Within optB88-vdW, BaRh2GaAs in I4mm is found to have a density of states within about 0.4 eV of the Fermi level of 0.355 states/eV per atom.

Within BEEF-vdW, a neutral titanium vacancy (VTi) in TiPd<sub>4</sub> in I4/m (30-atom cell) is found to have a density of states within about 0.4 eV of the Fermi level of 0.836 states/eV per atom.

Within r2SCAN+SOC, a neutral Ta vacancy (6-fold site) in Ta4B3Sn in P63/mmc (48-atom cell) is found to have a density of states within about 0.4 eV of the Fermi level of 0.267 states/eV per atom.

ZrTiMoCu in F-43m was studied in DFT-PBEsol, where its density of states within about 0.4 eV of the Fermi level equals 0.772 states/eV per atom.

Within AM05, CrFe<sub>4</sub>Ir in F-43m (remark: doubtful) is found to have a density of states within about 0.4 eV of the Fermi level of 0.979 states/eV per atom, a spin polarisation near the Fermi level of -5.67 % and a largest spin moment on one atom of 2.716 μB.

Within optB88-vdW, ThSi2-type YSi<sub>2</sub> is found to have a density of states within about 0.4 eV of the Fermi level of 0.440 states/eV per atom.

Within r2SCAN+SOC, a neutral Pt-on-Ir antisite in YIrPtSi2 in P4/nmm (40-atom cell) is found to have a density of states within about 0.4 eV of the Fermi level of 0.308 states/eV per atom.

Within vdW-DF2, zirconium incorporated on the iron sublattice (ZrFe) (site 1 of 2) in Fe<sub>3</sub>O<sub>4</sub> in Amm2 (1 in 18) is found to have a density of states within about 0.4 eV of the Fermi level of 0.672 states/eV per atom, a spin polarisation near the Fermi level of -16.75 %, a net spin moment of the cell of 5.074 μB and a largest spin moment on one atom of 3.574 μB.

Within WC, a neutral hafnium self-interstitial (Hf<sub>i</sub>) in HfPdIn<sub>2</sub> in P4/mmm (32-atom cell) is found to have a density of states within about 0.4 eV of the Fermi level of 0.477 states/eV per atom.

Lead incorporated on the silicon sublattice (PbSi) in BaScSi in P4/nmm (1 in 8) was studied in DFT (LDA), where its density of states within about 0.4 eV of the Fermi level equals 0.855 states/eV per atom.

Neutral molybdenum on the selenium site (MoSe) (site 2 of 4) in TaW<sub>2</sub>MoSe<sub>8</sub> in P-6m2 (36-atom cell) was studied in rVV10, where its density of states within about 0.4 eV of the Fermi level equals 0.410 states/eV per atom.

Sulfur incorporated on the selenium sublattice (SSe) (site 5 of 7) in Y<sub>4</sub>ScSe<sub>7</sub> in Cm (1 in 21) was studied in HSE03, where its density of states within about 0.4 eV of the Fermi level equals 0.164 states/eV per atom.